DFT results

* CaSeO₃ in Pnma, #62, at 300 K: r²SCAN phonon thermal conductivity along the a axis 4.5 W/(m K), lattice thermal conductivity κ_l in the b direction 5.3 W/(m K), κ_L along c 5.0 W/(m K)
* MoSr₃O₆ in R3̄, #148, at 600 K: r²SCAN κ_ph 2.8 W/(m K), isotopically pure lattice thermal conductivity 2.8 W/(m K), lattice thermal conductivity κ_L for 100 nm grains 2.1 W/(m K), phonon thermal diffusivity D_ph 1.1 mm²/s, isochoric heat capacity per unit volume 2.45 MJ/(m³ K), mode-heat-capacity-weighted average anharmonic linewidth as a percentage of frequency 5.7
* MoTeSe in R3m, at 600 K: r2SCAN+rVV10 κ_ph 11 W/(m K), isotopically pure lattice thermal conductivity 11 W/(m K), lattice thermal conductivity κ_L for 100 nm grains 6.7 W/(m K), phonon thermal diffusivity D_ph 6.2 mm²/s, isochoric heat capacity per unit volume 1.77 MJ/(m³ K), mode-heat-capacity-weighted average anharmonic linewidth as a percentage of frequency 0.80
* O3-type CrNaS₂ in R3̄m, #166, at 300 K: r²SCAN κ_ph 9.5 W/(m K), isotopically pure lattice thermal conductivity 9.6 W/(m K), lattice thermal conductivity κ_L for 100 nm grains 7.5 W/(m K), phonon thermal diffusivity D_ph 4.6 mm²/s, isochoric heat capacity per unit volume 2.09 MJ/(m³ K), mode-heat-capacity-weighted average anharmonic linewidth as a percentage of frequency 1.0